Calculated properties

Task: estimate the DFT-HSE06 result for a slab cut parallel to the (110) plane of Sr₄Mg₃ (approximately 9 Å thick, with Ca on the outermost Mg sites).
Answer: theoretical band gap 0.00 eV

Task: estimate the DFT (LDA) result for a (100)-oriented surface of NpOs₂Si₂ (I4/mmm) (6.2 Å thin film) (remark: doubtful: it includes the strain energy of another functional's geometry).
Answer: surface energy 2.72 J/m²

Q: What does DFT-PBEsol give for a (001)-oriented surface of clinopyroxene CaFeGe₂O₆ (7.8 Å thin film)?
A: The net moment is 0.40 μB per atom.

Q: What does rMS-RPBEl give for the point defect Pd_{Ru} in YRuSi (P4/nmm) (1 of 8 replaced) (remark: doubtful: it includes the strain energy of another functional's geometry)?
A: The substitution energy is -0.47 eV.